Simulation summary

With HSE06 on r²SCAN geometries, we obtain for an O atom (bonded to 2 In and 1 Ga at 1.84 to 2.22 Å) in low-density amorphous InGaZnO4 (5.24 g/cm³) (defect-free, melt-quenched sample 4) (remark: such values missed their lab check; a learned potential made the glass) a quadrupole coupling C_Q of ¹⁷O of 6.23 MHz.
Calculations on rutile TiO2 with 1 Ti replaced by Al and 1 interstitial hydrogen in a supercell of 8 formula units (epitaxial (001) film at a biaxial strain of +2%, most stable of the arrangements tested, P1 structure) with DFT (LDA) (remark: not checked against measurements) yield a strain energy relative to the stress-free cell of 25.5 meV per formula unit and a mean in-plane stress (positive if tensile) of 6.4 GPa.
With r²SCAN+rVV10, we obtain for a carbon atom occupying a selenium lattice site in cristobalite-like GeSe2 (I-42d) a Bader charge of the C atom (defect charge 0) of -1.02 e, a Bader charge of the C atom (defect charge -1) of -1.02 e and a Bader charge of the C atom (defect charge -2) of -1.12 e.
Calculations on the PbBr2 + Br channel of gas-phase PbBr3 dissociation with B2GP-PLYP-D3(BJ)//ωB97X-D3(BJ) (remark: not checked against measurements) yield a bond dissociation energy at 0 K of 0.82 eV.